Formula  Space group  Case  Theory  Remark  Result
interstitial H near the interface of HfO2/SiO2 on Si(110)  -  0.1 Å into the amorphous SiO2 from interface 3, the second interface of SiO2 with HfO2, bonded to 1 O at charge +1, bonded to 2 Hf at charge -1  HISS  one site in one model; the same calculation in HSE06 missed its lab check  Et − Ev (+1/-1), Si 1.32 eV
β-N4Si3  -  substitutional Ge on the Si site next to substitutional P on the Si site, charge -1, atom: P with 3 N at 1.73 to 1.77 Å, part of the defect  r2SCAN ΔSCF  such values missed their lab check, which had only other elements  P 2p BE shift referenced to the phosphorus-on-silicon defect with charge +1 -3.45 eV; initial-state contribution to the P 2p core-level shift relative to substitutional P on the Si site in charge state +1 -3.37 eV; core-hole screening contribution to the P 2p binding-energy shift with respect to substitutional P_Si with charge +1 -0.08 eV
Ta(NMe2)5 adsorbed on dried amorphous SiO2, with strained, exposed Si and 1.4 free OH per nm²  -  coverage 0.69 per nm², reacted: split into TaC8H24N4 (on O) and C2H6N (on Si), 1 Ta-N bond opened  HSE06-D3//r2SCAN+rVV10  the same calculation in r2SCAN+rVV10 missed its lab check; one small patch, and a learned potential made the glass; the surface is metastable, as it has a lower form; other products may be lower  reactive adsorption energy from the gas (negative if exothermic) -4.19 eV
initially clean (10-10) facet of wurtzite-phase ZnO with HF adsorbed to an areal density of 3.0 × 10¹⁴ cm⁻²  -  removal of one surface atom as ZnF2(g), in-plane supercell area: 1.34 nm2  r2SCAN+rVV10  not checked against measurements; an upper bound  minimum removal energy over the sites sampled, any ligands coming from the surface 3.72 eV
AlMe2Cl adsorbed on a free monolayer of WSe2  -  associative (non-dissociative) adsorption at 0.66 nm⁻²  r2SCAN+rVV10  not checked against measurements; counts from the monomer, though the vapour can be largely dimers  adsorption energy (negative if bound) -0.57 eV
elementary step cyclo[C(O)CH2CHCHCHCHCH2CH]* + O* -> cyclo[C(O)CH2CHCHCHCHCHCH]* + OH* on the Cu(111) surface  -  -  rev-vdW-DF2  not checked against measurements  energy change of the surface reaction, each species adsorbed on its own -0.50 eV
amorphous 3:1:2 indium-gallium-zinc oxide  -  In atom (bonded to 6 O; 2.90 Å from the defect) at interstitial H (charge +1; as a hydroxyl; nearest metals Zn at 2.2 Å, Ga at 2.5 Å, In at 2.6 Å, In at 2.9 Å and In at 2.9 Å)  r2SCAN meta-GGA  not checked against measurements; a learned potential made the glass; without the cell's charged background, about 0.2 eV higher per unit of positive charge; with the core hole its sign may differ  initial-state In 1s core-level binding energy shift relative to the In average in the defect-free film -0.07 eV; defect-induced initial-state shift in the In 1s binding energy of the same atom -0.17 eV
M-phase (P21/c) ZrO2 (111) film with 5 layers of metal ions and vacuum on both sides  -  adsorbate density 2 H2O/49 Å² on each face  one-shot HSE06 on r2SCAN+rVV10 orbitals and geometries  not checked against measurements; sensitive to the arrangement of H; the k-mesh can miss a band edge  depth of the bulk conduction band minimum below the mean vacuum level of the two faces 2.28 eV
hydrogen-passivated germanium (110) surface outside the reaction site  -  reaction Br* + H* → HBr(g) (recombinative desorption) at two bonded surface atoms (Ge-Br and Sn-H), 1.36 nm² simulation cell  HSE06-D3(BJ)//r2SCAN+rVV10  not checked against measurements  energy of reaction to the separated products 1.91 eV; E_rxn, adsorbed final state, no desorption 1.53 eV; desorption energy E_des (gaseous product) 0.38 eV
(10-10)-plane 180° domain wall of wz-Ga0.667In0.333N  -  IDB* zigzag wall, one random alloy configuration, 216-site supercell  r2SCAN on r2SCAN+rVV10 geometries  not checked against measurements  domain wall formation energy per unit area 270 mJ/m²; mean barrier for uniform one-step translation of the domain wall without kinks or nuclei 538 mJ/m²
amorphous InGaZnO4 generated with a cooling rate of 3 K/ps  -  O atom (of a hydroxyl; neighbours Zn at 1.97 Å (which has 4 O), Zn at 1.99 Å (5 O); H at 0.972 Å; 0.97 Å from the defect) at interstitial H (charge +1; as a hydroxyl; nearest metals Zn at 2.4 Å, Zn at 2.5 Å, In at 2.7 Å, Ga at 2.7 Å and Zn at 2.8 Å), spectral broadening 1 eV, measured ZnO peak used as the energy calibration standard  r2SCAN with a full core hole  not checked against measurements; a learned potential made the glass; includes a lasting rearrangement of the glass  peak absorption cross section at the oxygen K edge (1st peak out of 3) 1.43 Mb; O K-edge XAS intensity at the top of peak 2 of 3 (as a cross section) 0.58 Mb; oxygen K-edge X-ray absorption cross section at peak 3 of 3 0.50 Mb
clean monoclinic HfO2(-111)  -  ordered monolayer of the alcohol C8H18O (R-OH → RO* + H*, R = octyl, H* on a surface anion), 4.58 molecules per square nanometre, with 2 in the computational cell  r2SCAN+rVV10 on rev-vdW-DF2 geometries  this kind of calculation missed its lab check; such changes were mostly too negative; protons moved, so the layer isn't quite the equation's product  ΔWF upon coating (vacuum-level offset, band bending not included) -1.46 eV
3C-CSi  -  interstitial O (O_i) diffusion, path: the lowest for long-range travel, charge 0  r2SCAN meta-GGA  depends on the cell's size; not checked against measurements  migration energy 2.84 eV; volume of migration, defined as +∂Em/∂p 0.6 Å³; rate of change of the diffusion barrier with equibiaxial tensile strain in the (001) plane, lowest value over orientations -38 meV/%; strain derivative of the migration barrier for biaxial strain in the (001) plane (tensile positive), maximum over orientations 41 meV/%; smallest signed change in migration barrier per unit tensile strain over all orientations, uniaxial stress along [110] -69 meV/%; maximum strain derivative of the migration barrier over orientations, uniaxial stress along [110] (tensile strain positive) 112 meV/%
O interstitial defect in amorphous Ga2O3  -  site hosting a peroxo group at defect charge 0, each O bound to two Ga (1.93, 1.96 Å for one and 2.03, 2.12 Å for the other), Fermi level at the bottom of the conduction band, with respect to 1/2 O2  HSE06 hybrid DFT  a learned potential made the glass; not checked against measurements, and a related check on crystals missed; one site in one model  defect formation energy, q = 0 1.31 eV; defect formation energy, q = -2 -2.23 eV
P21/c-phase Hf0.5Zr0.5O2 with 3.12% of cation sites Al, 3.12% of cation sites Y and 1.56% of O sites vacant to compensate charge  -  cell and ions relaxed to zero stress, single Hf15Zr15AlYO63 SQS cell  HSE06 hybrid DFT  not checked against measurements  shortest axis of the pseudocubic unit cell 5.148 angstrom; pseudocubic lattice parameter bpc, with apc ≤ bpc ≤ cpc 5.183 angstrom; longest pseudocubic lattice parameter 5.298 angstrom
Nb5Pd4As4  I4/m  r2SCAN structure  r2SCAN + SOC + Boltzmann transport with a constant relaxation time  the same calculation in r2SCAN missed its lab check on Hall coefficients for a constant mean free path  295 K ordinary Hall coeff. (low field, B along a, − for electrons, + for holes) 1.33 ×10⁻¹⁰ m³/C; ordinary part of the weak-field Hall coefficient at 295 K for H//c (RH < 0 if electron-like) 13.6 ×10⁻¹⁰ m³/C; orientationally averaged weak-field ordinary Hall coefficient at 295 K 5.41 ×10⁻¹⁰ m³/C